Simulation summary

tetragonal Zr2ScSb (I-4), (100) facet
functional: r2SCAN+rVV10
electron work function: 3.41 eV